Calculated properties

Crystal & Space group & Method & Result \\
\hline
Ho2Si2O7 & P-1 & r²SCAN & electron mass 2° off the ab-plane normal 0.52 m0; effective mass m_n* for electrons 17° away from the a axis 0.56 m0; electron effective mass at 17° from the normal to the ac plane 0.57 m0 \\
CmPSe4 & P-1 & r²SCAN+rVV10 & effective mass m_n* for electrons 14° away from the a axis 0.55 m0; electron effective mass at 16° from the normal to the ac plane 0.74 m0; electron effective mass at 10° from the c axis 2.5 m0 \\
cesium silver cobalt chloride Cs3AgCo2Cl8 & P-3m1 & r²SCAN+U+rVV10 & in-plane (ab) electron effective mass 7.0 m0; c-axis electron effective mass 12 m0 \\
Bi3Mn4O12(NO3) & P312 & r²SCAN+U+rVV10 & in-plane (ab) electron effective mass 4.6 m0 \\
Ti(SO4)2 & C2/m & r²SCAN+rVV10 & electron effective mass at 5° from the c axis 5.3 m0; effective electron mass at 5° to the a* axis 25 m0; electron effective mass m_e* along the b direction 31 m0 \\
LaYH2I4 & P-6m2 & r²SCAN+rVV10 & in-plane (ab) electron effective mass 1.8 m0; c-axis electron effective mass 3.8 m0 \\
C5H11NO2S & C2/c & r²SCAN+rVV10 & electron effective mass m_e* along the b direction 1.0 m0; c-axis electron effective mass 1.5 m0; electron effective mass perpendicular to the bc plane 18 m0 \\
Zr(IO3)4 & P4/n & r²SCAN+rVV10 & in-plane (ab) electron effective mass 0.89 m0; c-axis electron effective mass 3.0 m0 \\